Computed values

Within PBEsol, tetragonal Nb2HfCaO8 (space group No. 119) is found to have a reciprocal of the direction-averaged inverse hole effective mass of 1.563 mₑ and a median optical transition energy E_med of 7.698 eV.

thiourea (CH4N2S) (space group No. 62) (-1.2% [001] uniaxial strain) was studied in HSE06+D3 (remark: doubtful), where its reciprocal of the direction-averaged inverse hole effective mass equals 1.303 mₑ.

tetragonal ordered MgSe0.8Te0.2 (space group No. 87) was studied in GLLB-SC, where its reciprocal of the direction-averaged inverse hole effective mass equals 0.435 mₑ.

monoclinic HfGeO4 (space group No. 8) was studied in r2SCAN (remark: doubtful), where its reciprocal of the direction-averaged inverse hole effective mass equals 7.703 mₑ.

La2Nb2SiO9 (space group C2/m) was studied in PBEsol (remark: doubtful: the gap is so narrow that the bands may be inverted), where its reciprocal of the direction-averaged inverse hole effective mass equals 2.602 mₑ.

Within vdW-DF2, C4Br2F6Te (space group C2/c) (at 3 GPa) is found to have a reciprocal of the direction-averaged inverse hole effective mass of 1.611 mₑ.

rhombohedral ordered Mg0.25Zn0.75S0.5Te0.5 (space group No. 160) was studied in PBEsol, where its reciprocal of the direction-averaged inverse hole effective mass equals 0.301 mₑ.

Within GLLB-SC, Sr2TeSe2 (space group I4/mmm) is found to have a reciprocal of the direction-averaged inverse hole effective mass of 0.675 mₑ.

COTe (space group R3m) (at 1 GPa) was studied in optB88-vdW, where its reciprocal of the direction-averaged inverse hole effective mass equals 1.252 mₑ.

orthorhombic ordered Hf0.5Zr0.25Ti0.25O2 (space group No. 25) was studied in r2SCAN, where its reciprocal of the direction-averaged inverse hole effective mass equals 2.774 mₑ.

Within rev-vdW-DF2, trigonal SnZr2S6 (space group No. 164) (-3.6% isotropic strain within the (0001) plane) is found to have a reciprocal of the direction-averaged inverse hole effective mass of 0.362 mₑ, an energy relative to the unstrained structure of 31.25 meV atom⁻¹ and a mean in-plane stress (negative in compression) of -6.429 GPa.

monoclinic Ca2SiS4 (space group No. 11) was studied in PBEsol, where its reciprocal of the direction-averaged inverse hole effective mass equals 0.684 mₑ.

Ga2Te5 (space group I4/m) (+2% uniaxial strain along [100]) was studied in r2SCAN (remark: doubtful), where its reciprocal of the direction-averaged inverse hole effective mass equals 0.431 mₑ.

monoclinic AlGaBP3 (space group No. 8) was studied in SCAN, where its reciprocal of the direction-averaged inverse hole effective mass equals 0.293 mₑ.

Ge4SeTe3 (space group Pmc21) was studied in GLLB-SC, where its reciprocal of the direction-averaged inverse hole effective mass equals 0.156 mₑ.

monoclinic MgSbTe2Br (space group No. 12) was studied in mBEEF, where its reciprocal of the direction-averaged inverse hole effective mass equals 0.577 mₑ.

Within r2SCAN, tetragonal CuSrSeF (space group No. 129) (+1.5% biaxial (001) strain at constant perpendicular cell length) (remark: doubtful) is found to have a reciprocal of the direction-averaged inverse hole effective mass of 0.789 mₑ.

monoclinic ordered Hf0.25Ti0.75O2 (space group No. 12) was studied in AM05, where its reciprocal of the direction-averaged inverse hole effective mass equals 2.510 mₑ.

Within PBEsol, orthorhombic Cd2AsN3 (space group No. 36) (remark: doubtful) is found to have a reciprocal of the direction-averaged inverse hole effective mass of 1.028 mₑ.

Within r2SCAN, monoclinic AlGaBSb3 (space group No. 9) (P1 configuration, 71% heteroatomic pairs) is found to have a reciprocal of the direction-averaged inverse hole effective mass of 0.162 mₑ and an E − E(Cm ordering) of -17.86 meV atom⁻¹.

Mg3Zn5S6Se2 (space group P3m1) (on the lattice of Cd3Zn5S6Se2) was studied in r2SCAN, where its reciprocal of the direction-averaged inverse hole effective mass equals 0.495 mₑ.

YTaO4 (space group Cmc21) (-1.5% uniaxial strain along [001]) was studied in PBEsol, where its reciprocal of the direction-averaged inverse hole effective mass equals 2.009 mₑ, its energy relative to the unstrained structure equals 2.018 meV atom⁻¹ and its uniaxial tensile stress (negative in compression) equals -3.075 GPa.

Within BLYP, orthorhombic VSr3N3 (space group No. 63) (remark: doubtful) is found to have a reciprocal of the direction-averaged inverse hole effective mass of 1.910 mₑ.

Within rVV10, trigonal Pt2SnS3Se3 (space group No. 156) (-2.4% biaxial (0001) strain at constant perpendicular cell length) (remark: doubtful: the gap is so narrow that the bands may be inverted) is found to have a reciprocal of the direction-averaged inverse hole effective mass of 0.607 mₑ.

rhombohedral ordered Ba0.5Sr0.5TlI3 (space group No. 146) (+4.5% [0001] uniaxial strain, lateral dimensions fixed) was studied in PBEsol+D3 (remark: doubtful: it relaxed to a cell whose proportions differ from the given one's by over 8%), where its reciprocal of the direction-averaged inverse hole effective mass equals 1.077 mₑ, its energy relative to the unstrained structure equals 2.713 meV atom⁻¹ and its uniaxial tensile stress (negative in compression) equals 0.468 GPa.

Within rVV10, orthorhombic CAuClSe (space group No. 63) (-1.5% isotropic strain within the (010) plane) is found to have a reciprocal of the direction-averaged inverse hole effective mass of 1.068 mₑ, an energy relative to the unstrained structure of 0.759 meV atom⁻¹ and a mean in-plane stress (negative in compression) of -0.323 GPa.

A two-dimensional (2D) nanosheet of ordered GeSe0.5Te0.5 was studied in rMS-RPBEl, where its reciprocal of the direction-averaged inverse hole effective mass equals 0.116 mₑ.

Within BLYP, tetragonal MgBa4O5 (space group No. 87) (remark: doubtful) is found to have a reciprocal of the direction-averaged inverse hole effective mass of 1.021 mₑ.

Within HSE06, monoclinic Y2Li2SiS6 (space group No. 9) (remark: doubtful) is found to have a reciprocal of the direction-averaged inverse hole effective mass of 1.268 mₑ.

tetragonal Cu2SrO4 (space group No. 88) (+2.4% shear deformation between [110] and [001]) was studied in PBEsol (remark: doubtful: two programs disagree under PBEsol), where its reciprocal of the direction-averaged inverse hole effective mass equals 5.239 mₑ.

1T-HfSe2 (space group P-3m1) was studied in HLE17, where its reciprocal of the direction-averaged inverse hole effective mass equals 0.315 mₑ.

Within r2SCAN, Ag2FeGeSe4 (space group Pmn21) (remark: not the ground state; doubtful) is found to have a reciprocal of the direction-averaged inverse hole effective mass of 1.244 mₑ.